PbCdSSe (R3m, no. 160), neutral v_Pb center, 28-atom cell, from the pure elements by r2SCAN+rVV10 → ΔEf 2.72 eV
InGa3Se3S (P3m1, no. 156), neutral v_Ga center (next to 1 Ga and 3 Se), 32-atom cell, from the pure elements by PBE+D3(BJ) → ΔEf 2.32 eV
ordered Ge1.5Si1.5N4 (Pm, no. 6), neutral v_Ge center (site 1 of 3), 28-atom cell, from the pure elements by DFT (PBEsol) → ΔEf 9.37 eV
ordered Sc0.6Al0.4N (C2/m, no. 12), neutral v_Sc center (site 1 of 2), 30-atom cell, from the pure elements by SevenNet-l3i5 (machine-learned potential) → ΔEf 7.53 eV
NbVC2 (R-3m), neutral Nb vacancy, 28-atom cell, from the pure elements by DFT (PBEsol) → ΔEf 4.79 eV
Fe2Pt3Ni3 (Pmm2, no. 25), neutral v_Fe center (site 1 of 2), 32-atom cell, from the pure elements by DFT (PBEsol) → ΔEf 1.57 eV
InGaZnO4 (indium gallium zinc oxide) (R3m, no. 160), neutral Zn_In center, 28-atom cell, from the pure elements by MACE-MPA-0 (machine-learned potential) → ΔEf 1.77 eV
WIr3O8 (Immm, no. 71), neutral v_Ir center (site 1 of 2), 24-atom cell, from the pure elements by DFT (PBE) → ΔEf 1.17 eV
In2Ga2AsP3 (R3m), neutral As vacancy, 32-atom cell, from the pure elements by PBE+D3(BJ) (remark: doubtful: it includes the strain energy of another functional's geometry) → ΔEf 2.09 eV
GeBi2Te4, neutral v_Ge center in a sheet, under +1% of biaxial strain in its plane, 28-atom cell, from the pure elements by PET-OMat-S (machine-learned potential) → ΔEf 0.64 eV
HfMo2 (Fd-3m), neutral Mo vacancy, 24-atom cell, Hf-rich by DFT (PBEsol) → ΔEf 3.14 eV
Hf4Ti2SiGeO16 (P-4m2, no. 115), neutral Ti_Hf center (site 1 of 3), 24-atom cell, from the pure elements by MACE-MPA-0 (machine-learned potential) → ΔEf 3.08 eV
ZnSiO3 (zinc metasilicate) (R32, no. 155), neutral Si_Zn center, 40-atom cell, from the pure elements by PBE+D3(BJ) (remark: doubtful: it includes the strain energy of another functional's geometry) → ΔEf 1.73 eV
Zn2SSe (C222), neutral Zn vacancy, under +0.75% of biaxial strain in the (110) plane ({100} on the underlying cubic axes), 32-atom cell, from the pure elements by PBE+D3(BJ) (remark: doubtful: it includes the strain energy of another functional's geometry) → ΔEf 3.53 eV
Cu2O (red copper oxide) (Pn-3m, no. 224), neutral v_Cu center, 48-atom cell, O-rich by DFT (PBE) → ΔEf -0.23 eV
LiO (dilithium peroxide) (P-62m, no. 189), neutral v_Li center (site 1 of 2), 36-atom cell, Li-rich by MACE-MPA-0 (machine-learned potential) → ΔEf 3.12 eV
WMoSe3Te (P3m1, no. 156), neutral W_Te center (next to 3 Mo), 36-atom cell, from the pure elements by DFT (PBE) (remark: doubtful: it includes the strain energy of another functional's geometry) → ΔEf 4.19 eV
Ru (elemental ruthenium) (Fm-3m, no. 225), neutral v_Ru center, 27-atom cell, from the pure elements by PET-OMat-S (machine-learned potential) → ΔEf 2.48 eV
MgV2O6 (magnesium metavanadate) (C2/m, no. 12), neutral Va_V center, 27-atom cell, from the pure elements by DFT (PBEsol) (remark: doubtful) → ΔEf 10.98 eV
Al6C3N2 (R-3m, no. 166), neutral C_Al center (next to 1 C and 3 N), 33-atom cell, from the pure elements by DFT (PBE) → ΔEf 5.20 eV
ordered ZnS0.75Se0.25 (P3m1, no. 156), neutral v_Se center, 32-atom cell, from the pure elements by DFT (PBE) → ΔEf 3.29 eV
Nb2S2SeTe (P3m1, no. 156), neutral v_S center (site 1 of 2), 24-atom cell, from the pure elements by PBE+D3(BJ) → ΔEf 3.11 eV
Ga4P3N (P-43m, no. 215), neutral Cu_i center, 32-atom cell, from the pure elements by PET-OMAD-S (machine-learned potential) → ΔEf 0.93 eV
InGa3Te2Se2 (P3m1, no. 156), neutral v_Te center (next to 3 Ga), 32-atom cell, from the pure elements by r2SCAN+D3(BJ) → ΔEf 2.83 eV
ZrSSe, neutral Se vacancy (site 2 of 3) in a sheet, 24-atom cell, from the pure elements by DFT (PBE) (remark: doubtful) → ΔEf 2.48 eV
LaB6 (lanthanum hexaboride) (Pm-3m, no. 221), neutral B_i center, 28-atom cell, La-rich by r2SCAN meta-GGA → ΔEf 5.09 eV
MoSeTe, neutral Te_Se center (site 1 of 2) in a sheet, 36-atom cell, from the pure elements by r2SCAN+D3(BJ)-ATM (remark: doubtful: it includes the strain energy of another functional's geometry) → ΔEf 0.47 eV
Pt3PdSi4 (Pm, no. 6), neutral v_Pd center, 32-atom cell, from the pure elements by PET-OMat-S (machine-learned potential) → ΔEf 1.73 eV
W2MoSi6 (Fmmm), neutral W vacancy, 27-atom cell, from the pure elements by optB88-vdW (remark: doubtful: it includes the strain energy of another functional's geometry) → ΔEf 2.82 eV
Sb2STe2 (P1, no. 1), neutral Sb_S center (site 1 of 3), 30-atom cell, from the pure elements by PET-MAD-S 1.6+D3(BJ) (machine-learned potential) → ΔEf 0.52 eV
NbWMo2S8 (P3m1), neutral S vacancy (site 6 of 8), 36-atom cell, from the pure elements by DFT-LDA (remark: doubtful: it includes the strain energy of another functional's geometry) → ΔEf 3.43 eV
InGa2AlO6 (R3, no. 146), neutral v_In center, 40-atom cell, from the pure elements by PBEsol+D3 (remark: doubtful: it includes the strain energy of another functional's geometry) → ΔEf 8.60 eV